Computed values

NiAu2Te2 (Ibam)
functional: r2SCAN
sizes of spin moments (with spin-orbit coupling, Ni): 0.18 μB

NiTh(PO4)2 (P-3m1)
functional: r²SCAN+U
sizes of spin moments (with spin-orbit coupling, Ni): 1.75 μB

K2SrUCl8 (P2/m)
functional: r²SCAN+U
sizes of spin moments (with spin-orbit coupling, U): 1.76 μB
net spin moment (with spin-orbit coupling): 1.89 μB per formula unit

Na3Pu2ZrS6 (C2/m)
functional: r2SCAN
sizes of spin moments (with spin-orbit coupling, Pu): 4.66 μB
sizes of spin moments (with spin-orbit coupling, Zr): 0.28 μB
net spin moment (with spin-orbit coupling): 10.68 μB per formula unit

FeRh3Ir12 (P4/mmm)
functional: r2SCAN
sizes of spin moments (with spin-orbit coupling, Fe): 3.20 μB

La2CuIrO6 (P21/m)
functional: r²SCAN+U
sizes of spin moments (with spin-orbit coupling, Cu): 0.62 μB

AmMo2Si2C (P4/mmm)
functional: r2SCAN
sizes of spin moments (with spin-orbit coupling, Am): 5.74 μB
net spin moment (with spin-orbit coupling): 5.92 μB per formula unit

AgCrUS4 (Imma)
functional: r2SCAN
sizes of spin moments (with spin-orbit coupling, Cr): 2.84 μB
sizes of spin moments (with spin-orbit coupling, U): 1.81 μB
net spin moment (with spin-orbit coupling): 4.91 μB per formula unit

RbNiPu2S4 (Cmcm)
functional: r2SCAN
sizes of spin moments (with spin-orbit coupling, Ni): 0.82 μB
sizes of spin moments (with spin-orbit coupling, Pu): 4.50 μB
net spin moment (with spin-orbit coupling): 8.72 μB per formula unit

Cm(CO3)2 (Cc)
functional: r2SCAN
sizes of spin moments (with spin-orbit coupling, Cm): 6.14 μB
net spin moment (with spin-orbit coupling): 5.83 μB per formula unit

Rb4ScPu3S8 (R-3m)
functional: r²SCAN+rVV10
sizes of spin moments (with spin-orbit coupling, Pu): 4.54 μB
net spin moment (with spin-orbit coupling): 14.54 μB per formula unit

Sc2RhPt9 (P4/mmm)
functional: r2SCAN
sizes of spin moments (with spin-orbit coupling, Rh): 0.87 μB
net spin moment (with spin-orbit coupling): 1.98 μB per formula unit

BaCoNpO5 (C2/c)
functional: r²SCAN+U
sizes of spin moments (with spin-orbit coupling, Co): 2.47 μB
sizes of spin moments (with spin-orbit coupling, Np): 0.99 μB
net spin moment (with spin-orbit coupling): 3.94 μB per formula unit

Ra2PuSnO6 (Fm-3m)
functional: r2SCAN
sizes of spin moments (with spin-orbit coupling, Pu): 3.36 μB

Cs2Ce2PaS6 (C2/m)
functional: r²SCAN+rVV10
sizes of spin moments (with spin-orbit coupling, Ce): 0.99 μB
sizes of spin moments (with spin-orbit coupling, Pa): 0.80 μB
net spin moment (with spin-orbit coupling): 2.91 μB per formula unit

Fe3Pd2Pt (Cmmm)
functional: r2SCAN
sizes of spin moments (with spin-orbit coupling, Fe): 3.26 μB
sizes of spin moments (with spin-orbit coupling, Pd): 0.38 μB
sizes of spin moments (with spin-orbit coupling, Pt): 0.42 μB
net spin moment (with spin-orbit coupling): 10.54 μB per formula unit

Ni2RhPt (P4/mmm)
functional: r2SCAN
sizes of spin moments (with spin-orbit coupling, Ni): 0.98 μB
sizes of spin moments (with spin-orbit coupling, Rh): 0.96 μB
sizes of spin moments (with spin-orbit coupling, Pt): 0.32 μB
net spin moment (with spin-orbit coupling): 3.07 μB per formula unit

Tl2CdFeCl6 (P4mm)
functional: r²SCAN+U+rVV10
sizes of spin moments (with spin-orbit coupling, Fe): 3.58 μB

TiW2 (Fmmm)
functional: r2SCAN
sizes of spin moments (with spin-orbit coupling, Ti): 0.24 μB

Au2MnIn (P2/m)
functional: r2SCAN
sizes of spin moments (with spin-orbit coupling, Mn): 4.20 μB
net spin moment (with spin-orbit coupling): 4.33 μB per formula unit

RbNpO2(NO3)3 (R-3c)
functional: r²SCAN+U
sizes of spin moments (with spin-orbit coupling, Np): 0.73 μB
net spin moment (with spin-orbit coupling): 0.94 μB per formula unit

Ni2RhPt6 (C2/m)
functional: r2SCAN
sizes of spin moments (with spin-orbit coupling, Ni): 1.20 μB
sizes of spin moments (with spin-orbit coupling, Rh): 0.60 μB
sizes of spin moments (with spin-orbit coupling, Pt): 0.18 μB

CeIr2P2 (P4/nmm)
functional: r2SCAN
sizes of spin moments (with spin-orbit coupling, Ce): 0.65 μB

Mn2AtBr3 (P-3m1)
functional: r²SCAN+U+rVV10
sizes of spin moments (with spin-orbit coupling, Mn): 4.56 μB

Fr2LiCmI6 (Fm-3m)
functional: r²SCAN+rVV10
sizes of spin moments (with spin-orbit coupling, Cm): 6.64 μB

Hg2CrF2 (P4/mbm)
functional: r²SCAN+rVV10
sizes of spin moments (with spin-orbit coupling, Cr): 2.96 μB

LaUBe26 (F432)
functional: r2SCAN
sizes of spin moments (with spin-orbit coupling, U): 2.04 μB
net spin moment (with spin-orbit coupling): 2.48 μB per formula unit

RbLiPu2Br8 (P2/m)
functional: r²SCAN+rVV10
sizes of spin moments (with spin-orbit coupling, Pu): 4.62 μB
net spin moment (with spin-orbit coupling): 9.70 μB per formula unit

Tl2Sc2NpS6 (C2/m)
functional: r²SCAN+rVV10
sizes of spin moments (with spin-orbit coupling, Np): 2.75 μB

C6H18CoHgN4S5Sb2 (P-1)
functional: r²SCAN+rVV10
sizes of spin moments (with spin-orbit coupling, Co): 2.41 μB

Ce3Pu2O9 (I-4m2)
functional: r²SCAN+U
sizes of spin moments (with spin-orbit coupling, Pu): 3.82 μB
net spin moment (with spin-orbit coupling): 9.63 μB per formula unit

Cs2PbNpS4 (P2/m)
functional: r²SCAN+rVV10
sizes of spin moments (with spin-orbit coupling, Np): 2.80 μB